Calculated properties

We ran optB88-vdW//r²SCAN+rVV10 on the reaction Ru(EtCp)2 → C14H17Ru* + H* (by C-H scission; Ru(EtCp)2 = bis(ethylcyclopentadienyl)ruthenium) at a full inhibitor layer of phenylphosphonic acid (bound by PhPO3H2 → PC6H6O3* + ½ H2; 1.9 per nm²) on pristine Ru(0001) (simulation cell cross-section 1.57 nm²) (remark: not checked against measurements) and found that its transition-state energy relative to the separated reactants is 0.87 eV, its activation barrier from the adsorbed state is 2.12 eV, its transition-state energy difference between the inhibited and uninhibited surfaces (inhibited − uninhibited, each at its best site) is 2.55 eV and its adsorbed-product state energy with respect to the isolated reactants is 0.56 eV. When the reaction Ru(EtCp)2 → C14H17Ru* + H* (by C-H scission; Ru(EtCp)2 = bis(ethylcyclopentadienyl)ruthenium) at a full inhibitor layer of thiophene (bound by thiophene → C4H3S* + ½ H2; 4.7 per nm²), less one molecule per cell, on bare Cu(111) (1.48 nm² cell) is calculated with optB88-vdW//r²SCAN+rVV10 (remark: not checked against measurements), the transition-state energy relative to the separated reactants is 0.96 eV, the activation barrier from the adsorbed state is 2.07 eV, the transition-state energy difference between the inhibited and uninhibited surfaces (inhibited − uninhibited, each at its best site) is 0.79 eV and the adsorbed-product state energy with respect to the isolated reactants is 0.27 eV. When the reaction [C4H9S]* + GaCl3 → Cl* + [C4H9S]GaCl2 at a full inhibitor layer of butanethiol (bound by BuSH → C4H9S* + ½ H2; 5.6 per nm²), less one molecule per cell, on clean (100)-oriented TiN surface (simulation cell cross-section 1.78 nm²) is calculated with r²SCAN+rVV10 (remark: not checked against measurements; from a constrained structure, not a true saddle; the reference layer relaxed to a lower form; the top may be a constrained point on the way into the layer), the transition-state energy relative to the separated reactants is 0.02 eV. When the reaction Ru(tmm)(CO)3 → Ru(tmm)(CO)2* + CO* (Ru(tmm)(CO)3 = tricarbonyl(trimethylenemethane)ruthenium) on bare WC(0001), ending in W (0.88 nm² cell) is calculated with r²SCAN+rVV10 (remark: this method missed its lab check on barriers; a lower path may exist), the transition-state energy relative to the separated reactants is -5.92 eV. When the reaction [C4H9S]* + HfCp(OMe)3 → OMe* + [C4H9S]Hf(C5H5)(OMe)2 (HfCp(OMe)3 = (cyclopentadienyl)trimethoxohafnium) at a full inhibitor layer of butanethiol (bound by BuSH + OH* → C4H9S* + H2O; 3.3 per nm²) on amorphous HfO2 surface with an OH density of 6.7 nm⁻² (simulation cell cross-section 1.19 nm²) is calculated with HSE06-D3(BJ)//r²SCAN+rVV10 (remark: not checked against measurements; from a constrained structure, not a true saddle; one patch of a glass that a learned potential made), the transition-state energy relative to the separated reactants is -0.43 eV and the activation barrier from the adsorbed state is 0.35 eV. We ran r²SCAN+rVV10 on the reaction O-H* + MoO2(acac)2 → O-MoO2(acac)* + Hacac (MoO2(acac)2 = bis(acetylacetonato)dioxomolybdenum) at a full inhibitor layer of (dimethylamino)trimethylsilane (bound by SiMe3(NMe2) + H* → SiC3H9* + C2H7N; 2.7 per nm²), less one molecule per cell, on amorphous Al2O3 surface with an OH density of 7.2 nm⁻² (simulation cell cross-section 1.11 nm²) (remark: not checked against measurements; one patch of a glass that a learned potential made; the slab has a lower form) and found that its transition-state energy relative to the separated reactants is -0.62 eV, its adsorbed-product state energy with respect to the isolated reactants is -1.54 eV and its reaction energy from the separated reactants to the separated products is -0.77 eV. We ran optB88-vdW//r²SCAN+rVV10 on the reaction Ru(PhEt)(Et-chd) → Ru(PhEt)* + Et-chd* (with further changes of bonds; Ru(PhEt)(Et-chd) = (1-ethyl-1,4-cyclohexadiene)(ethylbenzene)ruthenium) on bare C54 TiSi2(001) surface (simulation cell cross-section 1.57 nm²) (remark: r2SCAN+rVV10 missed its lab check on barriers; a higher saddle may lie on the way; crowded by its periodic images; other bonds change too; the saddle may be that of another motion; the slab has a lower form) and found that its transition-state energy relative to the separated reactants is -2.89 eV. When the reaction O-H* + Ru(EtCp)2 → O-Ru(EtCp)* + EtCpH (Ru(EtCp)2 = bis(ethylcyclopentadienyl)ruthenium) at a full inhibitor layer of bis(dimethylamino)dimethylsilane (bound by SiMe2(NMe2)2 + H* → SiC4H12N* + C2H7N; 1.9 per nm²) on non-crystalline RuO2 skin on Ru(0001) carrying 3.8 OH groups per nm² (native oxide of ruthenium, modelled) (simulation cell cross-section 1.57 nm²) is calculated with r²SCAN+rVV10 (remark: not checked against measurements; a spectator ligand has slipped on or left its metal; one patch of a glass that a learned potential made), the transition-state energy relative to the separated reactants is 1.86 eV, the activation barrier from the adsorbed state is 2.69 eV, the transition-state energy difference between the inhibited and uninhibited surfaces (inhibited − uninhibited, each at its best site) is 1.58 eV and the adsorbed-product state energy with respect to the isolated reactants is 1.79 eV.